First-principles data

Task: estimate the EV93 result for the (001) surface of Y2Hf2N3 (C2/m) (5.5 Å film).
Answer: work function 3.26 eV

Task: estimate the hybrid DFT (HSE06) result for a (101) slab of Cu7Ag2 (I4/mmm) (10.9 Å film).
Answer: work function 4.20 eV

Q: What does DFT (PBEsol) give for a slab model of the (110) surface of GaNi2Zr (about 8 Å thick, with In for the outermost Ga)?
A: The work function is 3.95 eV.

Q: What does DFT (PBEsol) give for the (110) surface of Sr3Cu2Ge3 (Cmcm) (7.9 Å film)?
A: The work function is 3.12 eV.

Task: estimate the r2SCAN+rVV10+SOC result for a (001) slab of Ir4BaGe6 (I-42m) (13.4 Å film).
Answer: work function 4.04 eV

Q: What does hybrid DFT (HSE06) give for a (001) slab of Zn6Au2Pd (C2/m) (7.8 Å film) (remark: doubtful)?
A: The work function is 4.50 eV.

Q: What does HSE12 give for a slab model of the (100) surface of Mg2BaGe2 (about 9 Å thick, with Zn for the outermost Mg) (remark: doubtful)?
A: The work function is 3.32 eV.

Q: What does DFT (r2SCAN) give for a (11-20) slab of SnPd (P63/mmc) (6.1 Å film)?
A: The work function is 4.52 eV.

Q: What does DFT (LDA) give for a (100) slab of Ga2Ni2Ca (I4/mmm) (8.1 Å film)?
A: The work function is 4.05 eV.

Q: What does hybrid DFT (HSE06) give for a (110) slab of Al4ZnIr5 (P4/mmm) (8.4 Å film)?
A: The work function is 5.08 eV.

Task: estimate the vdW-DF-cx result for a (10-10) slab of AgW6 (R-3) (10.3 Å film).
Answer: work function 4.39 eV

Task: estimate the HISS result for a (100) film of Nb3W4Mo4 (about 14 Å thick (on the ordered crystal's own axes), with Ta for the outermost W).
Answer: work function 3.84 eV

Task: estimate the BEEF-vdW result for a slab model of the (110) surface of InAu2Th (about 12 Å thick, with Hg for the outermost Au).
Answer: work function 4.17 eV

Q: What does DFT (LDA) give for a (100) slab of Pt4Si (P4/nmm) (7.9 Å film)?
A: The work function is 5.60 eV.

Q: What does DFT (LDA) give for a (11-20) slab of CuCoRu2 (P-6m2) (5.2 Å film)?
A: The work function is 4.39 eV.

Task: estimate the mBEEF result for a (010) slab of AlPd2Sr (Pmmn) (3.4 Å film).
Answer: work function 4.13 eV